crystal, theory, remark, harmonic free energy of adsorption at 10 Pa and 200 °C [eV], harmonic free energy of adsorption at 10 Pa and 300 °C [eV], harmonic free energy of adsorption at 10 Pa and 400 °C [eV]
MoOI₂ adsorbate on Mo(111), r²SCAN+rVV10//rev-vdW-DF2, the same calculation in rev-vdW-DF2 missed its lab check on binding energies; a bond is so stretched that an adsorbate may be little more than its pieces, -6.21, -5.90, -5.60
IrO₃ adsorbate on Ir(111), optB88-vdW//rev-vdW-DF2, the same calculation in rev-vdW-DF2 missed its lab check on binding energies, -1.72, -1.44, -1.16
BHCl₂ adsorbate on Rh(211), RPBE//rev-vdW-DF2, "the same calculation in rev-vdW-DF2 missed its lab check on binding energies; some starts fell apart, so it may be short-lived", 0.15, 0.40, 0.66
Al(C₂H₅)I₂ on Al-terminated θ-CuAl₂(001), optB88-vdW//rev-vdW-DF2, the same calculation in rev-vdW-DF2 missed its lab check on binding energies, -0.71, -0.43, -0.16
SiCl3N(CH3)2 adsorbed on Si-terminated C49-TiSi2(021) (axes a < c < b), rev-vdW-DF2, this method missed its lab check on binding energies, 0.68, 0.95, 1.22
CH3CH2CH2CH3 adsorbed on Si-terminated HfSi(210) (axes b < c < a), r²SCAN+rVV10//rev-vdW-DF2, the same calculation in rev-vdW-DF2 missed its lab check on binding energies, 0.56, 0.80, 1.03
CH3C(O)CHO adsorbed on Cu(111), optB88-vdW//rev-vdW-DF2, the same calculation in rev-vdW-DF2 missed its lab check on binding energies, 0.27, 0.56, 0.85
SiI₃OC(CH₃)(CHC(CH₃)(O))* on Si-terminated PtSi(011) (b < a < c setting), r²SCAN+rVV10//rev-vdW-DF2, "the same calculation in rev-vdW-DF2 missed its lab check on binding energies; a lower, chelated state may have been missed", -1.61, -1.29, -0.96
ScCp2Cl adsorbed on Al/Sc-terminated Al3Sc(111), rev-vdW-DF2, this method missed its lab check on binding energies, -0.03, 0.25, 0.52
Al(CH₃)ClI on Al-terminated Al₃Ti(110), optB88-vdW//rev-vdW-DF2, "the same calculation in rev-vdW-DF2 missed its lab check on binding energies; some starts fell apart, so it may be short-lived", -0.52, -0.25, 0.02
BH3 adsorbed on Ru(10-11), r²SCAN+rVV10//rev-vdW-DF2, the same calculation in rev-vdW-DF2 missed its lab check on binding energies, -2.13, -1.89, -1.64
adsorbed CH₃N(CH₃)CH₂CHNCH₃ on Ni/Si-terminated NiSi(111), RPBE//rev-vdW-DF2, the same calculation in rev-vdW-DF2 missed its lab check on binding energies, 0.60, 0.92, 1.25
CH₂NH adsorbed on Ni-terminated δ-Ni₂Si(100) (axes b < a < c), optB88-vdW//rev-vdW-DF2, the same calculation in rev-vdW-DF2 missed its lab check on binding energies, -0.14, 0.13, 0.39
SiH₃OC(CH₃)(CHC(CH₃)(O)) on the Co/Si termination of CoSi₂(110), r²SCAN+rVV10//rev-vdW-DF2, "the same calculation in rev-vdW-DF2 missed its lab check on binding energies; a lower, chelated state may have been missed; some starts fell apart, so it may be short-lived", -0.54, -0.23, 0.08
CH₃Br adsorbed on the nitrogen-terminated (101̄1) face of epsilon-phase TaN, r²SCAN+rVV10//rev-vdW-DF2, the same calculation in rev-vdW-DF2 missed its lab check on binding energies, -0.28, -0.06, 0.15
MoCl5 adsorbed on Si-terminated Mo3Si(110), r²SCAN+rVV10//rev-vdW-DF2, the same calculation in rev-vdW-DF2 missed its lab check on binding energies, -2.43, -2.13, -1.84
Al(CH₃)BrCl on Al-terminated Al₃Ta(110), r²SCAN+rVV10//rev-vdW-DF2, the same calculation in rev-vdW-DF2 missed its lab check on binding energies, -0.83, -0.56, -0.30
CH2CCHCCH adsorbed on Al/Ni-terminated NiAl(110), RPBE//rev-vdW-DF2, the same calculation in rev-vdW-DF2 missed its lab check on binding energies, 0.00, 0.32, 0.64
SiH₃I adsorbed on Ru/Si-terminated CsCl-type RuSi(110), RPBE//rev-vdW-DF2, "the same calculation in rev-vdW-DF2 missed its lab check on binding energies; a pose with a barely broken bond is lower; some starts fell apart, so it may be short-lived", 0.32, 0.58, 0.83
AlH2(EtCp) adsorbed on Al/Co-terminated CoAl(110), rev-vdW-DF2, "this method missed its lab check on binding energies; some starts fell apart, so it may be short-lived", -2.43, -2.11, -1.79
BH₂Br adsorbate on W(110), optB88-vdW//rev-vdW-DF2, the same calculation in rev-vdW-DF2 missed its lab check on binding energies, -1.62, -1.35, -1.09
AlH3(N(CH3)3) adsorbed on Al-terminated γ-TiAl(110), optB88-vdW//rev-vdW-DF2, the same calculation in rev-vdW-DF2 missed its lab check on binding energies, -0.47, -0.19, 0.08
"MoBr₃(ads) on Si-terminated MoSi₂(112), tetragonal phase", r²SCAN+rVV10//rev-vdW-DF2, the same calculation in rev-vdW-DF2 missed its lab check on binding energies, -3.59, -3.29, -3.00
CH₂CO adsorbate on Ni(111), rev-vdW-DF2, this method missed its lab check on binding energies, -0.10, 0.16, 0.43